* orthorhombic Ca2Co5B4 (Fmmm): r²SCAN magnetic moment per atom 0.0 μB/atom